r2SCAN predicts that monoclinic La<sub>2</sub>RhCu (space group No. 11) has a ratio of absorption cross-section to particle volume for a small sphere suspended in water at wavelengths of 400 to 700 nm of 15 μm²/μm³ and a ratio of absorption cross-section to particle volume for a small sphere suspended in water at wavelengths of 700 to 1350 nm of 6.5 μm²/μm³.

r2SCAN+U predicts that triclinic CsMnSn<sub>3</sub>O<sub>8</sub> (space group No. 1) has an energy above the ground-state hull of 0.0 meV atom⁻¹, a crystallographic density D<sub>x</sub> of 6.28 g/cc and an energy of formation including the spin-orbit interaction of -1.958 eV/atom.

r2SCAN+rVV10 predicts that orthorhombic Rb<sub>2</sub>AgCuCl<sub>4</sub> (space group No. 70) has a n(Cl 3p) per atom summed over filled states of 5.7 and a band center ε_3p − E<sub>VBM</sub> of occupied Cl states of -3.51 eV.

r2SCAN predicts that TiSnAs (space group P4/nmm) has a ρλ along the worst axis of 22.3 ×10⁻¹⁶ Ω m².